When La2O (P4/mmm) is calculated with DFT-r2SCAN, the ΔEf is -2.01 eV/atom.
We ran DFT-r2SCAN on the (100) Li3B3Te2O12 surface (Ia-3d, no. 230) and found that its specific surface energy is 1.11 J m-2.
We ran DFT-r2SCAN on BeCo2O4 (P63mc) and found that its optical dielectric constant calculated with r2SCAN is 7.16.
When Ti3SnO8 (Immm, no. 71) is calculated with a calculation of effective masses (r²SCAN on HSE06's structure, without spin-orbit coupling), the magnitude of the exchange splitting of the conduction band edge is 0.00 eV, the interband spacing to the next-higher band at the electron band edge is 0.57 eV, the smallest separation ΔE_min to the next band for near-edge hole states is 0.51 eV, the mh* along the lightest direction is 1.62 m₀, the mh* along the heaviest direction is 2.66 m₀ and the absolute VBM offset between spin channels is 0.00 eV.
When ZnBe2S3 (Cc, no. 9) (temperature: 300) is calculated with Boltzmann equation in PET-MAD, on a structure that the potential relaxed and DFT didn't, the MLIP-BTE fraction of phonon thermal conductivity arising from intermode tunneling at 300 K is 0.80 %, the 4ph share of the total scattering rate of heat-carrying phonons at 300 K (phonon BTE with an ML potential) is 4.6 %, the phonon MFP at 50% of cumulative κL at 300 K from the Boltzmann transport equation with an MLIP is 202.0 nm, the lattice thermal conductivity along the a axis at 300 K from the Boltzmann transport equation with a machine learning interatomic potential is 20.49 W/m-K, the κL along b at 300 K (BTE, MLIP) is 17.74 W/m-K and the κL along c at 300 K (MLIP-BTE) is 21.54 W/m-K.
We ran DFT-r2SCAN on the (201) Li5SiSb4 surface (P4/m, no. 83) (remark: perhaps lowered by a distortion) and found that its specific surface energy is 0.36 J m-2.
When ordered BiTa2.25Nb0.75S6 (P-62m, no. 189) is calculated with DFT-HSE06, the magnetization M is 0.00 μB/atom.
We ran r²SCAN+rVV10 on ordered BeTe0.25Se0.75 (P-43m, no. 215) and found that its magnetization M is 0.00 μB/atom.